Within r2SCAN+rVV10, the band of the torsion of OH2 bonded to La (mixed with the rock of OH2 bonded to La; one mode per cell) at the reacting site after the step La-O-H* + Hf(NMe2)4 → La-O-Hf(NMe2)3* + HNMe2 (earlier: LaCp3 binds at O-H and loses Cp as CpH, then H2O replaces the grafted group's Cp with OH, releasing CpH (twice)) on α-cristobalite SiO2(101) with a single-silanol density of 4.9 nm⁻² (cell covering 1.6 square nanometres) (remark: not checked against measurements; other bonds also changed, which the equation doesn't show; the product may have lower forms) is found to have an IR band intensity per simulation cell (electric field along the surface normal) of 53 km/mol.
Within RPBE, a 2-atom Zn cluster on bare TiC(100) (lowest form found, unreacted with the surface) (remark: the same calculation in r2SCAN+rVV10 missed its lab check) is found to have a cluster binding energy per atom vs. separated adatoms on the surface (positive = bound) of 0.07 eV, an energy required to detach a single atom from the cluster onto the bare surface as an isolated adatom of 0.15 eV, an energy per metal atom referenced to the bulk phase of the metal of 0.62 eV and an energy released per atom on forming the adsorbed cluster from free gas-phase atoms (positive if exothermic) of 0.12 eV.
the W-substituted Σ5 (210)[001] STGB (Ni site) of CsCl-type NiAl (with 1.36 solute atoms per square nanometre) was studied in RPBE (remark: not checked against measurements), where its segregation energy relative to the equivalent site in bulk NiAl (negative if bound), most stable site equals -0.21 eV.
A Zn atom (bonded to 5 O; 2.85 Å from the defect) at an O vacancy holding two H (charge +2; as one H on metal and a hydroxyl; the missing O was bonded to 3 In and 1 Zn; nearest metals In at 2.1 Å, In at 2.1 Å, Zn at 2.5 Å, In at 2.6 Å and Zn at 3.2 Å) in amorphous In-Ga-Zn oxide (In:Ga:Zn = 2:1:3) was studied in HSE06 on r2SCAN geometries (remark: such values missed their lab check; a learned potential made the glass), where its nuclear quadrupole coupling constant C_Q of ⁶⁷Zn equals -28.8 MHz.
A hydrogen–sulfur defect pair (H_i–S_O) in monoclinic HfO2 (oxygen site having 3 hafnium neighbours, mean distance 2.08 Å, excess of spin-up over spin-down worth 0 μB at charge +3 and 1 μB at charge +2) was studied in r²SCAN (remark: it has rearranged away from the named sites; one charge is never the lowest (negative U); such barriers missed their lab check, and real ones can be far lower), where its Marcus activation energy for electron capture by the defect in charge state +3 equals 0.13 eV.
Y on Si's site in RhSi in Pnma was studied in r²SCAN (remark: not checked against measurements), where its defect formation energy of dissolved Y, chemical potentials fixed by bulk Y and bulk Si equals 1.94 eV.
Within DD-PBE0 on HSE06 geometries, technetium incorporated on the titanium sublattice (Tc_Ti) in tetragonal SrTiO3 in I4/mcm, no. 140 (charge 0, spin 3/2, about C1 symmetry, nucleus: O with 1 Ti at 1.92 Å, 1 Tc at 1.99 Å and 3 Sr at 2.71 to 2.78 Å, 1.99 Å from the atom with the most spin, mean of 2 alike) (remark: some of the distortion may be the host's own) is found to have a ¹⁷O hyperfine coupling (Axx + Ayy + Azz)/3 of 0.63 MHz, an anisotropic ¹⁷O hyperfine coupling constant b (A∥ = a + 2b) of 2.05 MHz, a quadrupolar coupling constant χ of oxygen-17 of -2.56 MHz and a net spin within the atom's Voronoi cell of 0.087 electrons.
Within LAK with a full core hole on r2SCAN geometries, an O atom (neighbours Ga at 1.85 Å (which has 4 O), Ga at 1.93 Å (5 O), Ga at 1.93 Å (5 O); 3.09 Å from the defect) at an O vacancy (charge 0; the missing O was bonded to 3 Ga; nearest metals Ga at 1.6 Å, Ga at 1.7 Å, Ga at 2.3 Å, Ga at 2.9 Å and Ga at 3.1 Å) in indium gallium oxide (amorphous, 1 In per 2 Ga) (1 eV broadening, energies calibrated against the measured ZnO peak) (remark: such values missed their lab check; a learned potential made the glass) is found to have a photon energy at which the O K-edge absorption cross section first reaches 0.25 Mb of 532.26 eV, an intensity-weighted mean energy of the O K-edge absorption (528–548 eV) of 539.03 eV, an E_peak (O K-edge XAS, peak 1 of 3) of 534.8 eV, an E_peak (O K-edge XAS, 2nd of 3 peaks) of 541.6 eV and a position of the 3rd of 3 oxygen K-edge X-ray absorption peaks of 545.6 eV.